{"formula": "a-Ga-Zn-O (cation ratio Ga:Zn = 1:1)", "case": "Ga atom (bonded to 3 O; to 4 O without the defect; 1.34 Å from the defect) at an O vacancy with one H 3.9 Å away (charge -1; as H on metal; the missing O was bonded to 3 Ga; the metals nearest to the vacant site are Ga at 1.3 Å, Ga at 1.5 Å, Zn at 1.8 Å, Zn at 3.2 Å and Zn at 3.3 Å)", "xc": "r2SCAN", "remark": "not checked against measurements; a learned potential made the glass; metals trap two of the electrons; without the cell's charged background, about 0.2 eV higher per unit of positive charge; with the core hole its sign may differ", "initial-state Ga 1s core-level shift (CLS) from the mean Ga binding energy in the defect-free film [eV]": 0.41, "change in the atom's initial-state Ga 1s binding energy on introducing the defect [eV]": 0.18}
{"formula": "amorphous oxide with a metal composition of In:Ga:Zn = 1:4:1", "case": "Ga atom (with a share of the trapped electrons; neighbours O at 1.92 and 2.04 Å; nearest metal Zn at 2.68 Å; 2.22 Å from the defect) at an O vacancy holding one H (charge -1; as H on metal; the missing O was bonded to 1 In, 2 Ga and 1 Zn; nearest metals Zn at 2.1 Å, In at 2.2 Å, Ga at 2.2 Å, Ga at 2.8 Å and Zn at 3.1 Å)", "xc": "r2SCAN", "remark": "not checked against measurements; a learned potential made the glass; it may ionize in a larger cell; metals trap two of the electrons, and in HSE06 such forms are almost never as stable as charge +1; without the cell's charged background, about 0.2 eV higher per unit of positive charge; with the core hole its sign may differ", "initial-state Ga 1s core-level shift (CLS) from the mean Ga binding energy in the defect-free film [eV]": -0.34, "change in the atom's initial-state Ga 1s binding energy on introducing the defect [eV]": -0.52}
{"formula": "amorphous Ga2O3", "case": "Ga atom (bonded to 4 O; 3.29 Å from the defect) (the higher in shift of 2 such) at interstitial H (charge -1; as H on metal; nearest metals Ga at 1.6 Å, Ga at 1.8 Å, Ga at 3.3 Å, Ga at 3.3 Å and Ga at 3.4 Å)", "xc": "r2SCAN", "remark": "not checked against measurements; a learned potential made the glass; usually not the lowest form at this charge; without the cell's charged background, about 0.2 eV higher per unit of positive charge; with the core hole its sign may differ", "initial-state Ga 1s core-level shift (CLS) from the mean Ga binding energy in the defect-free film [eV]": 0.26, "change in the atom's initial-state Ga 1s binding energy on introducing the defect [eV]": 0.15}
{"formula": "a-In-Ga-O (cation ratio In:Ga = 1:5)", "case": "Ga atom (bonded to 5 O; 3.85 Å from the defect) at interstitial H (charge -1; as H on metal; nearest metals Ga at 1.5 Å, Ga at 3.0 Å, Ga at 3.0 Å, Ga at 3.2 Å and Ga at 3.3 Å)", "xc": "r2SCAN", "remark": "not checked against measurements; a learned potential made the glass; usually not the lowest form at this charge; without the cell's charged background, about 0.2 eV higher per unit of positive charge; with the core hole its sign may differ", "initial-state Ga 1s core-level shift (CLS) from the mean Ga binding energy in the defect-free film [eV]": -0.02, "change in the atom's initial-state Ga 1s binding energy on introducing the defect [eV]": -0.06}
{"formula": "amorphous Ga-Zn oxide (Ga:Zn = 5:1)", "case": "Ga atom (bonded to 5 O; 2.11 Å from the defect) at an O vacancy holding one H (charge +1; as H on metal; the missing O was bonded to 3 Ga and 1 Zn; nearest metals Ga at 1.7 Å, Ga at 2.1 Å, Ga at 2.3 Å, Zn at 2.8 Å and Ga at 3.5 Å)", "xc": "r2SCAN", "remark": "not checked against measurements; a learned potential made the glass; without the cell's charged background, about 0.2 eV higher per unit of positive charge; with the core hole its sign may differ", "initial-state Ga 1s core-level shift (CLS) from the mean Ga binding energy in the defect-free film [eV]": 0.56, "change in the atom's initial-state Ga 1s binding energy on introducing the defect [eV]": 0.47}
{"formula": "amorphous In-Ga-Zn oxide (In:Ga:Zn = 1:3:6)", "case": "Ga atom (bonded to 4 O; 3.68 Å from the defect) at an O vacancy holding one H (charge +1; as H on metal; the missing O was bonded to 1 Ga and 2 Zn; nearest metals Zn at 1.8 Å, Ga at 1.8 Å, Ga at 2.8 Å, Zn at 2.9 Å and Zn at 3.4 Å)", "xc": "r2SCAN", "remark": "not checked against measurements; a learned potential made the glass; without the cell's charged background, about 0.2 eV higher per unit of positive charge; with the core hole its sign may differ", "initial-state Ga 1s core-level shift (CLS) from the mean Ga binding energy in the defect-free film [eV]": 0.35, "change in the atom's initial-state Ga 1s binding energy on introducing the defect [eV]": 0.00}
{"formula": "a-In-Ga-O (cation ratio In:Ga = 1:1)", "case": "Ga atom (bonded to 4 O; 3.29 Å from the defect) at interstitial H (charge -1; as H on metal; nearest metals In at 1.8 Å, In at 2.1 Å, In at 3.1 Å, Ga at 3.3 Å and Ga at 3.3 Å)", "xc": "r2SCAN", "remark": "not checked against measurements; a learned potential made the glass; usually not the lowest form at this charge; includes a lasting rearrangement of the glass; without the cell's charged background, about 0.2 eV higher per unit of positive charge; with the core hole its sign may differ", "initial-state Ga 1s core-level shift (CLS) from the mean Ga binding energy in the defect-free film [eV]": -0.35, "change in the atom's initial-state Ga 1s binding energy on introducing the defect [eV]": 0.04}
{"formula": "amorphous oxide with a metal composition of In:Ga:Zn = 2:1:1", "case": "Ga atom (bonded to 5 O; 3.35 Å from the defect) at an O vacancy with one H 2.6 Å away (charge -1; as H on metal; the missing O was bonded to 3 In; the metals nearest to the vacant site are In at 1.7 Å, In at 1.8 Å, In at 2.3 Å, In at 3.1 Å and Ga at 3.4 Å)", "xc": "r2SCAN", "remark": "not checked against measurements; a learned potential made the glass; it may ionize in a larger cell; metals trap two of the electrons, and in HSE06 such forms are almost never as stable as charge +1; without the cell's charged background, about 0.2 eV higher per unit of positive charge; with the core hole its sign may differ", "initial-state Ga 1s core-level shift (CLS) from the mean Ga binding energy in the defect-free film [eV]": 0.06, "change in the atom's initial-state Ga 1s binding energy on introducing the defect [eV]": -0.14}
{"formula": "a-Ga-Zn-O (cation ratio Ga:Zn = 2:1)", "case": "Ga atom (bonded to 4 O; to 5 O without the defect; 3.65 Å from the defect) at interstitial H (charge -1; as H on metal; nearest metals Ga at 1.6 Å, Ga at 2.7 Å, Zn at 3.0 Å, Zn at 3.0 Å and Ga at 3.1 Å)", "xc": "r2SCAN", "remark": "not checked against measurements; a learned potential made the glass; usually not the lowest form at this charge; without the cell's charged background, about 0.2 eV higher per unit of positive charge; with the core hole its sign may differ", "initial-state Ga 1s core-level shift (CLS) from the mean Ga binding energy in the defect-free film [eV]": 0.03, "change in the atom's initial-state Ga 1s binding energy on introducing the defect [eV]": -0.02}
{"formula": "a-Ga-Zn-O (cation ratio Ga:Zn = 1:5)", "case": "Ga atom (neighbours O at 1.83, 1.84 and 1.86 Å; H at 1.60 Å; nearest metal Zn at 2.89 Å; 1.6 Å from the defect) at an O vacancy holding one H (charge +1; as H on metal; the missing O was bonded to 1 Ga and 3 Zn; nearest metals Ga at 1.8 Å, Zn at 2.0 Å, Zn at 2.5 Å, Zn at 2.7 Å and Ga at 3.2 Å)", "xc": "r2SCAN", "remark": "not checked against measurements; a learned potential made the glass; without the cell's charged background, about 0.2 eV higher per unit of positive charge; with the core hole its sign may differ", "initial-state Ga 1s core-level shift (CLS) from the mean Ga binding energy in the defect-free film [eV]": 0.56, "change in the atom's initial-state Ga 1s binding energy on introducing the defect [eV]": 0.33}